compound, space group, functional, result
CeP2Se6, No. 84, HSE06, calculated least direct gap 1.41 eV; calculated band gap with spin-orbit coupling 1.32 eV
C6H6Br2O3, No. 15, r2SCAN+rVV10, "electrons per atom (filled shells, Br 4p) 5.0; band centre from the valence band top (filled shells, Br 4p) -2.88 eV"
MgInAlF6, No. 149, r2SCAN, elastic constant (C11) 90.8 GPa; elastic constant (C12) 43.9 GPa; elastic constant (C13) 25.3 GPa; elastic constant (C33) 52.4 GPa; elastic constant (C44) 10.4 GPa; elastic constant (C15) 3.6 GPa
Rb2CaCdBr6, P21/c, r2SCAN with spin–orbit coupling, valence spin splitting 0.00 meV; valence spin splitting coefficient α 0.00 eV Å; conduction spin splitting 0.00 meV; conduction spin splitting coefficient α 0.00 eV Å